{"formula": "diamond cubic Si", "sg": "Fd-3m", "case": "interstitial Ru, charge +1, spin 1/2, about D2d symmetry, nucleus: Si with 4 Si at 2.35 to 2.36 Å, 4.53 Å from the atom with the most spin, mean of 4 alike", "xc": "r²SCAN on HSE06 geometries", "site spin magnetisation (Voronoi-cell integration) [electrons]": 0.018}
{"formula": "4H-SiC", "case": "B_Si–B_Si pair, 4H polytype, charge -1, spin 1/2, on the hexagonal site of Si and the hexagonal site of Si, about C1 symmetry, nucleus: Si with 4 C at 1.87 to 1.90 Å, 1.87 Å from the atom with the most spin, mean of 2 alike", "xc": "HSE06 hybrid DFT", "site spin magnetisation (Voronoi-cell integration) [electrons]": 0.011, "net s-electron spin within the atom's projector augmented-wave sphere [electrons]": -0.003, "net p-electron spin within the atom's projector augmented-wave sphere [electrons]": -0.006, "integrated d spin density inside the atomic PAW sphere [electrons]": 0.011}